At the ωB97M-V//ωB97X-D3(BJ) level, gaseous ZrCl3(NC4H8) (name: trichloro(pyrrolidino)zirconium) shows a Zr 4d share of the extra electron's orbital in the relaxed anion of 74 %, a Cl 3p share of the extra electron's orbital in the relaxed anion of 10 %, a Zr 5s share of the extra electron's orbital in the relaxed anion of 8 %, a share of the extra electron's orbital in the relaxed anion that lies outside the free atoms' occupied shells of 7 % and a root-mean-square radius of the extra electron's orbital in the relaxed anion of 1.7 Å.
At the r2SCAN+rVV10 level, a 3-atom W cluster on TiN(111), with a full layer of O in the places of the next N (lowest form found, unreacted with the surface) (remark: this method missed its lab check; rests on an intact structure that is metastable against reacting with the surface; an idealized termination) shows a binding energy per atom against isolated adatoms (positive if bound) of 0.65 eV, an energy to detach one atom as an isolated adatom of 1.56 eV, an energy per atom relative to the bulk metal of 3.84 eV and a binding energy per atom against free atoms (positive if bound) of 4.52 eV.
At the HSE06 ΔSCF on r2SCAN+rVV10 geometries level, an N atom (in Cl2H3HfN2; bonded to 2 H, N and Hf) of the adsorbed product of the step O-HfCl3* + N2H4 → O-HfCl2(NHNH2)* + HCl (earlier: HfCl4 binds at O-H and loses Cl as HCl) on (101) surface of α-cristobalite SiO<sub>2</sub> with a single-silanol density of 4.9 nm⁻² (coverage 0.61 per nm²) (remark: its lab check passed, but had no case like this; the product may have lower forms) shows a core-level N 1s binding energy (from the vacuum level of the adsorbate-free surface, calibrated to one measured line) of 406.72 eV.
At the transition-state theory on r2SCAN-D4//PBE0-D3(BJ) level, the gas-phase reaction AsH2(tBu) + NH3 → AsH2(NH2) + isobutane (remark: not checked against measurements; the barrier from the reactants' complex may be much higher) shows a log10 of the rate per molecule in s⁻¹ under 100 Pa of the co-reactant (200 °C) of -24.7, a log10 of the rate per molecule in s⁻¹ under 100 Pa of the co-reactant (300 °C) of -19.9 and a log10 of the rate per molecule in s⁻¹ under 100 Pa of the co-reactant (400 °C) of -16.6.
At the LAK on r2SCAN geometries level, an O atom (bonded to 1 In and 2 Ga at 1.90 to 2.08 Å) in amorphous In-Ga-Zn oxide (In:Ga:Zn = 10:1:1) (defect-free, quenched sample 3) (remark: such values missed their lab check; a learned potential made the glass) shows a quadrupole coupling C_Q of ¹⁷O of 3.70 MHz.
According to PBEsol ΔSCF on r2SCAN+rVV10 geometries, a surface N atom (bonded to 2 H and Al, and to Al of the adsorbate; donating 2 H bonds to N; level with the adsorbate-free surface's top heavy atom) beside the adsorbed product of the step N-AlEt2* + NH3 → N-AlEt(NH2)* + C2H6 (earlier: AlEt3 monomer binds at N-H and loses Et as C2H6) on AlN(10-10) with coadsorbed NH<sub>2</sub> and H, one on each first-layer Al and N atom, respectively (coverage 1.08 per nm²) (remark: its lab check passed, but had no case like this; the product may have lower forms) has a core-level N 1s binding energy (from the vacuum level of the adsorbate-free surface, calibrated to one measured line) of 402.57 eV and a core-level N 1s binding-energy shift (relative to the substrate's own line) of 1.63 eV.
According to LC-ωPBE-D3(BJ)/SMD//B3LYP-D4, the aqueous cleavage of the Si-O bond of Si(OSiH3)2(CH3)-OSiH3 (a cluster model of a low-k organosilicate) by water (helped by H2SO4) (3 further explicit waters, etchant at 1 mol/L, its parts already together, an alternative to the lowest path found, associative path) (remark: this method missed its lab check) has a Gibbs energy barrier at 25 °C (largest rise from the reactants or any minimum reached first) of 93.7 kJ/mol.
According to r2SCAN+rVV10, P42/nmc-phase HfO<sub>2</sub> whose cation sites are 6.25% Cr and whose O sites are 1.56% vacant, the vacancies compensating the dopant (stress-free, one quasi-random Hf30Cr2O63 cell) (remark: the tetragonal cell is distorted, and is tetragonal only on average) has a mean Bader charge of Cr of 1.86 e, a mean Bader charge of Hf of 2.73 e and a mean Bader charge of O of -1.36 e.
At the RPBE ΔSCF on r2SCAN+rVV10 geometries level, a C atom (in C4H10Al; bonded to 3 H and C; one of 2 alike) of reacted AlEt3 (split into C4H10Al (on Co) and C2H5 (on Co)) on clean (0001) surface of cobalt (coverage 1.19 per nm²) (remark: its lab check passed, but had no case like this; other products may be lower) shows a core-level C 1s binding energy (from the Fermi level, calibrated to one measured line) of 284.32 eV.
According to r2SCAN-D4//ωB97X-D3(BJ), the gas-phase dissociative ionization e⁻ + ZnMe2(SMe2) → ZnMe(SMe2) + CH3⁺ + 2 e⁻ (remark: not checked against measurements) has a thermochemical threshold energy at 0 K of 13.08 eV.
At the r²SCAN level, an O atom (neighbours Ga at 1.82 Å (which has 4 O), Ga at 1.91 Å (4 O), Ga at 1.92 Å (4 O); 1.84 Å from the defect) at an O vacancy (charge +2; the missing O was bonded to 1 In and 2 Ga; nearest metals Ga at 1.9 Å, Ga at 2.2 Å, In at 2.7 Å, Ga at 3.2 Å and Zn at 3.5 Å) in low-density amorphous structure of InGaZnO<sub>4</sub> at 5.24 grams per cubic centimetre (remark: not checked against measurements; a learned potential made the glass; without the cell's charged background, about 0.2 eV higher per unit of positive charge; with the core hole its sign may differ) shows an initial-state O 1s binding-energy shift (relative to its element's mean in the defect-free film) of 0.75 eV and an initial-state O 1s binding-energy shift (relative to the same atom without the defect) of 0.71 eV.
According to r2SCAN+rVV10//rev-vdW-DF2, the reaction RhO(EtCp)* → RhO* + (EtCp)* on Rh(211) (remark: the same calculation in rev-vdW-DF2 missed its lab check; a bond is so stretched that an adsorbate may be little more than its pieces; the saddle has no imaginary mode on a rigid slab; the barrier may be far too high, as the path may not begin at the reactant's lowest pose; the slab's lower magnetic state isn't used) has an activation barrier from the adsorbed reactant of 0.33 eV.
According to HSE06-D3(BJ)//r2SCAN+rVV10, the reaction Pb (adatom) + Si (top layer) → Pb (top layer) + Si (adatom) (an adatom's exchange into the top layer) on clean Si(001)-2×1, strained by −1.5% in its plane (2.29 nm² cell) (remark: not checked against measurements; a higher saddle may lie on the way; a structure isn't fully relaxed) has an activation barrier of 1.49 eV and a reverse barrier of 1.08 eV.
At the r2SCAN+rVV10 level, wurtzite ZnO doped with 41.7% Ca on the cation sites (stress-free, one quasi-random Zn28Ca20O48 cell) (remark: not checked against measurements) shows a static permittivity perpendicular to c (at fixed strain) of 8.43 and a static permittivity along c (at fixed strain) of 12.71.
At the r²SCAN level, an In atom (bonded to 6 O at 2.07 to 2.33 Å) in amorphous InGaZnO_x (In/Ga/Zn molar ratio 1/1/2) (defect-free, quenched sample 1) (remark: such values missed their lab check, which had only other elements; a learned potential made the glass) shows a quadrupole coupling C_Q of ¹¹⁵In of 195 MHz and a field-gradient asymmetry η of 0.83.
According to a mean-field microkinetic model on optB88-vdW//rev-vdW-DF2 (worse than guessing on published processes), thermal ALD of RhAl on Al/Rh-terminated RhAl(110) from RhCl3, then Al(C2H5)3 (doses: 10 Pa for 2 s then 100 Pa for 10 s, with 5 s purges) (remark: this model missed its lab check; growth from the precursor alone may be false; saturation is unsure, as dense layers rebuild the surface; self-limited growth, with solid C favoured; the cycles swing, perhaps falsely, and their mean is taken) has a net Al growth per cycle (100 °C) of 5.1 atoms/nm² and a net Rh growth per cycle (100 °C) of 5.1 atoms/nm².
At the r²SCAN level, Al_C at the (111) extrinsic stacking fault in silicon carbide (F-43m, #216) (charge -1) shows a Bader charge of Al (on the site nearest the fault plane) of 2.06 e, a distance from Al to its nearest atom (on the site nearest the fault plane) of 2.177 Å, a Bader charge of Al (far from the fault) of 2.06 e and a distance from Al to its nearest atom (far from the fault) of 2.18 Å.
At the scalar-relativistic MP2 level, a free pair of neutral hydrogen and tantalum atoms (lowest electronic state found, head-on collision, by centre-of-mass energy) (remark: not checked against measurements) shows a distance of closest approach (at 300 eV) of 0.366 Å, a distance of closest approach (at 1000 eV) of 0.2215 Å and a distance of closest approach (at 3000 eV) of 0.128 Å.
At the r²SCAN level, an In atom (neighbours O at 2.12, 2.13, 2.14, 2.15 and 2.18 Å; nearest metal In at 2.99 Å; 2.16 Å from the defect) with the most spin in its sphere at an O vacancy (charge +1; the missing O was bonded to 4 In; nearest metals In at 2.2 Å, In at 2.3 Å, In at 2.5 Å, In at 2.7 Å and Ga at 3.3 Å) in amorphous InGaZnO_x (In/Ga/Zn molar ratio 4/1/1) (remark: a learned potential made the glass; it may ionize in a larger cell; this form is never the stable one in HSE06) shows a net s spin on the atom (in its PAW sphere) of 0.042 electrons, a net p spin on the atom (in its PAW sphere) of 0.034 electrons and a net d spin on the atom (in its PAW sphere) of 0.010 electrons.
According to PBE0-D3(BJ)/SMD//B3LYP-D4, the aqueous cleavage of the Si-O bond of Si(OH)3-OSiH3 (a cluster model of SiO2) by HF with H3O⁺ (3 further explicit waters, etchant at 1 mol/L, its parts already together, associative path) (remark: this method missed its lab check) has a Gibbs energy of the reactant complex relative to the separated reactants (25 °C) of 21.3 kJ/mol, a Gibbs energy of the first transition state relative to the separated reactants (Si-F forms and H transfer, 25 °C) of 65.8 kJ/mol, a Gibbs energy of the first intermediate relative to the separated reactants (adduct, 25 °C) of 46.1 kJ/mol, a Gibbs energy of the second transition state relative to the separated reactants (H transfer, 25 °C) of 47.7 kJ/mol, a Gibbs energy of the second intermediate relative to the separated reactants (adduct, 25 °C) of 42.4 kJ/mol and a Gibbs energy of the third transition state relative to the separated reactants (Si-O breaks, 25 °C) of 46.2 kJ/mol.
At the r2SCAN+rVV10 level, a tetragonal BaTiO<sub>3</sub>(001) film (space group P4mm) between two short-circuited SrO-terminated SrRuO<sub>3</sub>(001) electrodes (17 cation planes thick, ending in TiO2, at -3% biaxial strain, cubic perovskite SrRuO3 strained to fit the film, abrupt single-domain model, planes counted from the interface that the polarization points away from) (remark: not checked against measurements) shows an out-of-plane polar cation-anion offset in cation plane 13 of 0.19 Å, an out-of-plane polar cation-anion offset in cation plane 14 of 0.17 Å, an out-of-plane polar cation-anion offset in cation plane 15 of 0.19 Å, an out-of-plane polar cation-anion offset in cation plane 16 of 0.17 Å and an out-of-plane polar cation-anion offset in cation plane 17 of 0.16 Å.
According to r2SCAN + transition-state theory with r2SCAN vibrations, the Al adatom on Al-terminated L12 Al3Zr(110) (ideal cut, lowest-energy termination) (remark: this method missed its lab check on pure metals' adatoms) has a log10 of the defect's own diffusion coefficient in cm²/s at 300 °C (across [001]) of -5.7, a log10 of the surface mass-transport diffusivity δD in cm³/s at 100 °C (across [001], stoichiometric crystal) of -21.5, a log10 of the surface mass-transport diffusivity δD in cm³/s at 300 °C (across [001], stoichiometric crystal) of -17.3 and a log10 of the surface mass-transport diffusivity δD in cm³/s at 400 °C (across [001], stoichiometric crystal) of -16.1.
According to optB88-vdW on rev-vdW-DF2 geometries, an ordered monolayer of the thiol C11H24OS (R-SH → RS* + H*, R = 11-hydroxyundecyl, H* on a surface anion) on pristine (0001) face of the α polymorph of Al<sub>2</sub>O<sub>3</sub> (remark: this kind of calculation missed its lab check) has a packing density with the lowest energy per molecule (out of 2.56, 3.41 and 5.11) of 5.11 molecules/nm².
At the optB88-vdW//r2SCAN+rVV10 level, bis(tert-butylimido)bis(dimethylamido)molybdenum adsorbed on a full inhibitor layer of pyridine (bound by pyridine → C5H4N* + ½ H2; 4.7 per nm²), less one molecule per cell, on bare tungsten(110) (1.48 nm² cell) (remark: not checked against measurements) shows a molecular adsorption energy (negative if bound) of -1.24 eV.